First-principles data

optB88-vdW//r2SCAN+rVV10 gives MoCl5 adsorbed on a full inhibitor layer of trimethoxy(propyl)silane (bound by Si(nPr)(OMe)3 + H* → SiC5H13O2* + CH4O; 2.8 per nm²), less one molecule per cell, on a-SiO<sub>2</sub> with a surface OH coverage of 4.1 per nm² (in-plane cell area 1.45 nm²) (remark: not checked against measurements; one patch of a glass that a learned potential made; the slab has a lower form) a ΔE<sub>ads</sub> for the molecularly adsorbed state (negative = stable) of -1.34 eV.